In3Ga3P5As [P3m1]; hybrid DFT (HSE06); calculated band gap 1.09 eV
Na2MgZrS4 [P2/m], on the lattice of Na2MgZrSe4; DFT-PBEsol; calculated band gap 1.30 eV
LaAg3In2 [Cmmm]; HISS+SOC; calculated band gap 0.00 eV
Na2CdTe2 [P3m1]; MS2; calculated band gap 0.86 eV
Li5TlO4 [P2/m]; GW (G0W0@r2SCAN); calculated band gap 3.76 eV
Cs2SnHgBr6 [R-3], +3.6% biaxial strain in the (0001) plane, other dimensions held; HISS; calculated band gap 1.22 eV
Ca2NiPtGa [Imm2], at 4.5 GPa; hybrid DFT (HSE06); calculated band gap 0.00 eV
CoNi5 [P4/mmm], -1.6% uniaxial strain along [110]; HSE03; calculated band gap 0.00 eV
Sn2TiS3Se3 [P3m1]; optPBE-vdW; calculated band gap 0.29 eV
TiSn3S5Se3 [R3m], on the lattice of ZrSn3S5Se3; DFT (r2SCAN); calculated band gap 0.39 eV
LiAu2SbS4 [I-4]; DFT (r2SCAN); calculated band gap 0.21 eV
Al2TeS2 [Cc]; hybrid DFT (HSE06); calculated band gap 2.06 eV